| Compound | Space group | Case | Method | Remark | Result |
|---|---|---|---|---|---|
| Al0.5Sc0.5F3 | R-3c | random alloy | r²SCAN | - | alloy formation energy relative to the end members 18.3 meV per atom; interaction parameter Ω 0.292 eV per shared site; theoretical density 3.06 g/cc; excess volume over the linear Vegard interpolation between end members -4.5 % |
| Sc2Te2.688S0.312 | Fddd | disordered solid solution | r²SCAN+rVV10 | - | alloy formation energy relative to the end members 17.3 meV per atom; interaction parameter Ω 0.308 eV per shared site; theoretical density 5.11 g/cc; excess volume over the linear Vegard interpolation between end members 0.2 % |
| Zr3Si0.5As0.5 | P42/n | disordered solid solution | r²SCAN | - | alloy formation energy relative to the end members -5.8 meV per atom; interaction parameter Ω -0.093 eV per shared site; theoretical density 6.52 g/cc; excess volume over the linear Vegard interpolation between end members 0.0 % |
| NbN0.733S0.267 | P-6m2 | disordered solid solution | r²SCAN | - | alloy formation energy relative to the end members 173.2 meV per atom; interaction parameter Ω 1.771 eV per shared site; theoretical density 7.64 g/cc; excess volume over the linear Vegard interpolation between end members 1.0 % |
| AgAl0.733Sc0.267O2 | R-3m | disordered solid solution | r²SCAN | - | alloy formation energy relative to the end members 29.2 meV per atom; interaction parameter Ω 0.598 eV per shared site; theoretical density 6.09 g/cc; excess volume over the linear Vegard interpolation between end members -0.1 % |
| YV0.5Mn0.5O3 | Pnma | disordered solid solution | r²SCAN+U | - | alloy formation energy relative to the end members 4.5 meV per atom; interaction parameter Ω 0.090 eV per shared site; net spin magnetization 0.60 μB per atom; theoretical density 5.56 g/cc; excess volume over the linear Vegard interpolation between end members 0.1 % |
| Nb1.25Bi0.75O5 | C2/c | random alloy | r²SCAN | - | alloy formation energy relative to the end members 1.5 meV per atom; interaction parameter Ω 0.022 eV per shared site; theoretical density 6.65 g/cc; excess volume over the linear Vegard interpolation between end members 0.0 % |
| Ba3Mn1.5V0.5O8 | R-3m | disordered solid solution | r²SCAN+U | - | alloy formation energy relative to the end members 0.1 meV per atom; interaction parameter Ω 0.005 eV per shared site; net spin magnetization 0.00 μB per atom; theoretical density 5.29 g/cc; excess volume over the linear Vegard interpolation between end members 0.0 % |
| Pd2Ge0.238As0.762 | P-62m | disordered solid solution | r²SCAN | - | alloy formation energy relative to the end members -5.2 meV per atom; interaction parameter Ω -0.086 eV per shared site; theoretical density 10.28 g/cc; excess volume over the linear Vegard interpolation between end members -0.2 % |
| CaSrO (24.6% Ca) | Fm-3m | disordered solid solution | r²SCAN | - | alloy formation energy relative to the end members 22.9 meV per atom; interaction parameter Ω 0.246 eV per shared site; theoretical density 4.67 g/cc; excess volume over the linear Vegard interpolation between end members 0.4 % |
| Ca0.5Y0.5Mn2Ge2 | I4/mmm | disordered solid solution | r²SCAN | - | alloy formation energy relative to the end members 4.2 meV per atom; interaction parameter Ω 0.084 eV per shared site; net spin magnetization 0.00 μB per atom; theoretical density 5.76 g/cc; excess volume over the linear Vegard interpolation between end members -0.5 % |
| Pt3Ge0.75Ga0.25 | I4/mcm | disordered solid solution | r²SCAN | The cell didn't keep the structure that is given, since the atoms of one kind of site moved 0.19 Å together, so its values are those of a distorted form | alloy formation energy relative to the end members -9.6 meV per atom; interaction parameter Ω -0.205 eV per shared site; theoretical density 17.88 g/cc; excess volume over the linear Vegard interpolation between end members 0.4 % |
| Re0.5Hf0.5 | P63/mmc | disordered solid solution | r²SCAN | The cell didn't keep the structure that is given, since the atoms of one kind of site moved 0.43 Å together, its atoms lie 0.41 Å (rms) from their sites and it was strained by 11%, so its values are those of a distorted form | alloy formation energy relative to the end members -104.7 meV per atom; interaction parameter Ω -0.419 eV per shared site; theoretical density 17.27 g/cc; excess volume over the linear Vegard interpolation between end members -2.0 % |
| Ti2Ga0.75Sn0.25C | P63/mmc | disordered solid solution | r²SCAN | - | alloy formation energy relative to the end members -16.3 meV per atom; interaction parameter Ω -0.347 eV per shared site; theoretical density 5.66 g/cc; excess volume over the linear Vegard interpolation between end members 0.0 % |
| Zr0.875Ti0.125O2 | P21/c | disordered solid solution | r²SCAN | - | alloy formation energy relative to the end members 12.9 meV per atom; interaction parameter Ω 0.354 eV per shared site; theoretical density 5.63 g/cc; excess volume over the linear Vegard interpolation between end members 0.5 % |
| Ti0.875Hf0.125O2 | Pbca | disordered solid solution | r²SCAN | - | alloy formation energy relative to the end members 9.2 meV per atom; interaction parameter Ω 0.253 eV per shared site; theoretical density 4.84 g/cc; excess volume over the linear Vegard interpolation between end members 0.1 % |